ordered Ga0.25Al0.75P [P-43m], Cr interstitial, ordered alloy
functional: hybrid DFT (HSE06)
remark: a lower state may be missing; a less sure level; a charge may not be stable; this method missed its lab check on levels
free-to-bound emission linewidth at 300 K (electron capture in charge state +2): 0.25 eV

single adatom of Rh at a step of type A (square microfacet) on Zn(0001)
functional: r2SCAN+rVV10
remark: this method missed its lab check on metal adatoms; the adatom is metastable, as it's lower once it enters or rearranges the surface; the adatom is partly embedded, or the surface buckles under it
atomic adsorption energy at the ascending step edge, relative to the free atom (negative if bound): -5.246 eV

aqueous Si-O bond cleavage by HF in the silylated oxide or low-k film cluster model Si(OH)3-OSi(CH3)3, associative pathway, 3 additional explicit waters, etchant concentration 1 mol/L
functional: PBE0-D3(BJ)/SMD//B3LYP-D4
remark: this method missed its lab check
reactant-complex free energy at 25 °C, referenced to the free reactants: 11.8 kJ/mol
ΔG‡(TS1) relative to separated reactants (Si–F formation + 2 H transfers, 25 °C): 62.9 kJ/mol
relative Gibbs energy of intermediate 1 (adduct, 25 °C, separated reactants = 0): 53.5 kJ/mol
ΔG(IM2) relative to isolated reactants (adduct, T = 25 °C): 40.1 kJ/mol
free energy at 25 °C of the third activated complex (cleavage of the Si-O bond) with the separated reactants taken as zero: 46.9 kJ/mol
free energy of the product complex with respect to the isolated reactants at 25 °C: 11.0 kJ/mol

germanium-I, Sb–vacancy pair (E center) (Sb(Ge)–v(Ge)), at the measured lattice, charge -1, spin 1, about C3v symmetry, nucleus: Ge with 4 Ge at 2.45 to 2.48 Å, 4.26 Å from the atom with the most spin, mean of 6 alike
functional: hybrid DFT (HSE06)
remark: the ground state is unsure; probably depends on the cell's size; the isotropic part lacks core polarization
smallest-magnitude principal value of the ⁷³Ge hyperfine tensor: -1.79 MHz
⁷³Ge principal hyperfine coupling constant of intermediate magnitude: -1.90 MHz
largest-magnitude principal value of the ⁷³Ge hyperfine tensor: -5.19 MHz

otherwise H-covered Si(110), band of the symmetric C-H stretch of CH3 bonded to Si (one mode per cell) at the reacting site after the step SiH3CH3(g) → SiH3* + CH3* (at two bonded surface atoms (bare Si and bare Si)), 1.3 nm² cell
functional: rev-vdW-DF2
remark: not checked against measurements; the product may have lower forms
out-of-plane IR intensity per cell: 2.2 km/mol

aqueous oxidation of the Ge-H bond of Ge(GeH3)3-H (a germanium cluster model) by H2O2 with NH3, 3 more explicit waters, c(etchant) = 1 mol/L, etchant preassembled, oxidation in one step
functional: ωB97M-V/SMD//B3LYP-D4
remark: this method missed its lab check; the change with temperature is unreliable; probably too high, as this functional overestimates saddles with a long O-O bond; ωB97M-V's barriers for Ge and SiGe are far above those from measured etch rates
Gibbs free energy barrier at 80 °C (largest rise from the reactants or any preceding minimum): 157.2 kJ/mol
per-bond log10 TST rate (rate in s⁻¹) for 1 M preassociated etchant at T = 80 °C: -10.4

bismuth solute at the Σ5 (210)[001] coincidence-site-lattice symmetric tilt boundary in bcc molybdenum, 0.89 nm² per solute atom
functional: DFT-PBEsol
remark: the same calculation in r2SCAN missed its lab check
E_seg,min (from a bulk Mo substitutional site, negative if bound): -1.42 eV

4H-silicon carbide, Cd substitutional on Si, 4H phase, h site of the Si sublattice, +1 charge state, spin moment 3 μB
functional: HSE06 (partly with r2SCAN force constants) + T-matrix
remark: not checked against measurements; the defect's scattering is probably a little low; a charged defect's resonance can depend on the cell's size; leaves out scattering by the defect's spin or reorientation; from a small supercell, whose images affect the defect strongly
f_res,min from the phonon scattering phase shifts, sharp or broad resonance: 3.7 THz

one Si adatom on H-terminated Ru(0001) with H in every fcc hollow
functional: r2SCAN+rVV10
remark: this method missed its lab check on barriers
minimum activation energy for surface diffusion by hopping: 0.802 eV

amorphous In-Ga-Zn oxide (In:Ga:Zn = 5:1:3), O atom (bonded to 4 In; 3.20 Å from the defect) at interstitial H (charge +1; as a hydroxyl; nearest metals Ga at 2.5 Å, In at 2.6 Å, In at 2.6 Å, In at 2.9 Å and In at 3.1 Å)
functional: DFT (r2SCAN)
remark: not checked against measurements; a learned potential made the glass; without the cell's charged background, about 0.2 eV higher per unit of positive charge; with the core hole its sign may differ
O 1s XPS binding energy shift (initial-state approximation) referenced to the mean of all O sites in the defect-free film: 0.36 eV
ΔEB(O 1s, initial state) with respect to the same site in the defect-free cell: 0.17 eV

CrO2Cl2 + SiH2Cl2 → CrO(SiH2ClO)Cl3 (addition, gas phase)
functional: ωB97M-V//ωB97X-D3(BJ)
transmission coefficient κ (Eckart tunneling, highest TS, 100 °C): 1
transmission coefficient κ (Eckart tunneling, highest TS, 200 °C): 1
transmission coefficient κ (Eckart tunneling, highest TS, 300 °C): 1
transmission coefficient κ (Eckart tunneling, highest TS, 400 °C): 1

Dy2O3 [Ia-3], Ru on Dy's site, on the 8a site with 6 O neighbours at a mean 2.28 Å
functional: DFT (r2SCAN)
nearest-neighbour Ru–O distance, charge state +3: 1.96 Å
Ru dopant offset from the lattice site at q = +3: 0.00 Å
nearest-neighbour Ru–O distance, charge state -1: 2.25 Å
Ru dopant offset from the lattice site at q = -1: 0.00 Å
nearest-neighbour Ru–O distance, charge state -3: 2.16 Å
Ru dopant offset from the lattice site at q = -3: 1.13 Å

zinc-blende GaAs [F-43m], Te on As's site next to a vacancy of As, charge +2, atom: Te with 4 Ga at 2.66 to 2.94 Å, part of the defect
functional: r2SCAN ΔSCF
remark: such values missed their lab check, which had only other elements; one k-point can split like atoms by about 0.3 eV
Te 3d core-level binding energy shift relative to substitutional Te on the As site in charge state +1: 0.03 eV
initial-state Te 3d binding-energy shift with respect to the Te_As defect with charge +1: 0.11 eV
final-state screening term in ΔEB(Te 3d) relative to Te_As(q = +1): -0.08 eV

amorphous gallium zinc oxide with an atomic Ga:Zn ratio of 1:1, O atom (bonded to 1 Ga and 2 Zn; 3.18 Å from the defect) at an O vacancy holding one H (charge -1; as H on metal; the missing O was bonded to 1 Ga and 2 Zn; nearest metals Ga at 1.7 Å, Zn at 2.0 Å, Zn at 2.3 Å, Zn at 2.8 Å and Ga at 3.6 Å)
functional: LAK on r2SCAN geometries
remark: such values missed their lab check; a learned potential made the glass; it may ionize in a larger cell; metals trap two of the electrons
nuclear quadrupole coupling constant C_Q of ¹⁷O: 4.57 MHz

rhenium adatom on iridium (100)
functional: transition-state theory on r2SCAN+rVV10
remark: this method missed its lab check on barriers
adatom hop rate per path along the easy diffusion direction at 25 °C: 1.2e-15 s⁻¹
adatom hop rate per path along the easy diffusion direction at 100 °C: 3.8e-10 s⁻¹
adatom hop rate per path along the easy diffusion direction at 250 °C: 0.00071 s⁻¹
adatom hop rate per path along the easy diffusion direction at 400 °C: 2.1 s⁻¹

ordered Hf0.5Zr0.5O2 [Pc], La–vacancy defect pair (La(Hf)–v(O)), polar orthorhombic phase, Hf and Zr in alternate (001) planes, charge 0, spin 1/2, on the O site with 2 Hf and 1 Zr at a mean 2.11 Å, about C1 symmetry, nucleus: O with 1 Hf at 2.10 Å, 2 Zr at 2.13 to 2.26 Å and 1 La at 2.49 Å, 5.95 Å from the atom with the most spin
functional: r2SCAN on HSE06 geometries
remark: in a test radical the isotropic part was over 25% off the all-electron value
isotropic hyperfine parameter a for ¹⁷O: -8.73 MHz
anisotropic ¹⁷O hyperfine coupling constant b (A∥ = a + 2b): -1.17 MHz

ligand-exchange pathway from ZrH2F2 + SiH4 to ZrH3F + SiH3F in the gas phase
functional: ωB97X-D3(BJ)
reacting Zr-F bond length in reactant 1: 1.89 Å
Zr–F Mayer bond order in the first reactant (reacting bond): 0.96
first reactant's Hirshfeld charge on zirconium: 0.87 e
Si–H bond length (reacting bond, second reactant): 1.48 Å
MBO of the reacting Si–H bond in reactant 2: 0.96
net atomic charge of Si in the second reactant from Hirshfeld analysis: 0.29 e

HfSiO4 [I41/amd], Si on Hf's site next to interstitial H, charge -1, atom: Si with 1 H at 1.40 Å and 3 O at 1.67 to 1.72 Å, part of the defect
functional: HSE06 ΔSCF on r2SCAN geometries
remark: such values missed their lab check; the frozen core may make Si's shifts 10 to 20% too large
Si 2p core-electron binding energy shift (ΔCEBE) relative to the pristine lattice: 0.03 eV

diffusion of the pair of substitutional Ge and a vacancy on Ni sites in bulk CsCl-type NiAl
functional: DFT (r2SCAN)
remark: not checked against measurements
energy barrier for migration: 2.86 eV

amorphous In-Ga-Zn oxide (In:Ga:Zn = 1:1:2), O atom (bonded to 1 In, 1 Ga and 1 Zn; 3.91 Å from the defect) at an O vacancy with one H 4.8 Å away (charge -1; as H on metal; the missing O was bonded to 1 In and 2 Zn; the metals nearest to the vacant site are In at 1.4 Å, Zn at 2.0 Å, Zn at 2.5 Å, Zn at 3.1 Å and Zn at 3.3 Å)
functional: HSE06 on r2SCAN geometries
remark: such values missed their lab check; a learned potential made the glass; metals trap two of the electrons, and in HSE06 such forms are almost never as stable as charge +1
nuclear quadrupole coupling constant C_Q of ¹⁷O: 5.55 MHz

RhSi (rhodium silicide) [Pnma], Au diffusing by the vacancy mechanism, substitutional on the Rh site, paired with a Rh vacancy, b < a < c setting
functional: optB86b-vdW on r2SCAN geometries
remark: not checked against measurements
vacancy–solute binding energy, positive for attraction: 0.32 eV

amorphous indium gallium zinc oxide with an atomic ratio of In:Ga:Zn = 2:3:1, O atom (bonded to 3 In; 3.57 Å from the defect) at an O vacancy (charge 0; the missing O was bonded to 2 In and 1 Ga; nearest metals Ga at 1.5 Å, In at 1.7 Å, In at 2.5 Å, Ga at 2.8 Å and Zn at 3.1 Å)
functional: DFT (r2SCAN)
remark: not checked against measurements; a learned potential made the glass; with the core hole its sign may differ
O 1s XPS binding energy shift (initial-state approximation) referenced to the mean of all O sites in the defect-free film: -0.68 eV
ΔEB(O 1s, initial state) with respect to the same site in the defect-free cell: -0.28 eV

N3≡Si• dangling bond near the Si3N4/GaN(1-100) interface, 4.5 Å into the amorphous Si3N4 from interface 1, total charge 0, reaction: Si• + H2 → Si-H + H
functional: HISS
remark: one path at one site in one model; the released atom ends up bonded, not free; not checked against measurements
barrier for the forward reaction: 0.54 eV

amorphous indium gallium oxide with an atomic In:Ga ratio of 1:2, In atom (bonded to 6 O; 3.78 Å from the defect) at an O vacancy (charge 0; the missing O was bonded to 2 In and 2 Ga; nearest metals In at 1.8 Å, Ga at 2.1 Å, Ga at 2.1 Å, In at 2.6 Å and Ga at 3.3 Å)
functional: DFT (r2SCAN)
remark: not checked against measurements; a learned potential made the glass; with the core hole its sign may differ
In 1s XPS binding energy shift (initial-state approximation) referenced to the mean of all In sites in the defect-free film: -0.52 eV
ΔEB(In 1s, initial state) with respect to the same site in the defect-free cell: -0.10 eV